DFT results

PBEsol gives scheelite SrWO₄ [I4₁/a, No. 88] (at 10 GPa) (remark: doubtful) an effective mass of electrons of 3.75 m_e. PBEsol gives Li2TaNbO6 [C2] (+0.5% biaxial strain in the (100) plane) an effective mass of electrons of 1.89 m_e. r2SCAN predicts that TiSi₃O₈ [P3, No. 143] (remark: doubtful) has an effective mass of electrons of 4.59 m_e. r2SCAN gives MgGaAlSe₄ [I4̄, No. 82] (at 2 GPa) an effective mass of electrons of 0.26 m_e. PBEsol gives ordered AlAs₀.₅Sb₀.₅ [P4̄m2, No. 115] ((001)-plane biaxial strain: +3%, cell clamped out of plane) an effective mass of electrons of 0.08 m_e. LDA predicts that an ultrathin sheet of InS has an effective mass of electrons of 0.23 m_e. PBE gives a sheet of PbSnO2 an effective mass of electrons of 0.52 m_e. PBE gives TiWO₅ [I4mm, No. 107] (remark: doubtful) an effective mass of electrons of 0.37 m_e. PBEsol predicts that Pb₃Ti₂SnO₉ [Pm, No. 6] (-2% isotropic strain within the (001) plane) (remark: doubtful) has an effective mass of electrons of 2.41 m_e. mBJ predicts that ordered Sn₀.₅Ge₀.₅S₂ [I4̄, No. 82] (uniaxial strain ∥ [100]: +1.6%) has an effective mass of electrons of 0.56 m_e. rSCAN predicts that ordered In₀.₅Al₁.₅O₃ [Pm, No. 6] has an effective mass of electrons of 0.36 m_e. PBEsol predicts that Zn₂HfSnN₄ [Pc, No. 7] has an effective mass of electrons of 0.20 m_e. LDA gives GaScO3 [R3c] an effective mass of electrons of 0.47 m_e. PBEsol gives Ge3HfO8 [P2/m] an effective mass of electrons of 0.27 m_e. PBE gives W₂MoS₅Se [Cm, No. 8] (uniaxial strain ∥ [010]: -1%) (remark: doubtful) an effective mass of electrons of 0.55 m_e. r2SCAN gives NaAuC2N2 [R-3] (at 5 GPa) an effective mass of electrons of 0.12 m_e. PBEsol gives Sr₂ZrHfO₆ [Pmm2, No. 25] an effective mass of electrons of 0.57 m_e. LDA predicts that VSbO₅ [Amm2, No. 38] (remark: doubtful) has an effective mass of electrons of 0.37 m_e. AM05 gives ordered CdS₀.₅Se₀.₅ [P4̄m2, No. 115] an effective mass of electrons of 0.10 m_e. revPBE predicts that PbSrTi₂O₆ [I4̄2m, No. 121] (remark: doubtful) has an effective mass of electrons of 0.64 m_e. PBE predicts that Na₄Au₂SbAs [Amm2, No. 38] (-0.75% isotropic strain within the (100) plane) (remark: doubtful) has an effective mass of electrons of 0.13 m_e. RPBE gives Ge₄S₂SeTe [Cm, No. 8] (uniaxial [001] strain of +3%, laterally clamped) (remark: doubtful: it relaxed to a cell whose proportions differ from the given one's by over 8%) an effective mass of electrons of 0.32 m_e. PBE gives Al₅C₃N [P6₃mc, No. 186] an effective mass of electrons of 0.34 m_e. LDA gives SrZn2P2 [P-3m1] (+4.5% shear strain between [11-20] and [0001]) (remark: doubtful) an effective mass of electrons of 0.37 m_e.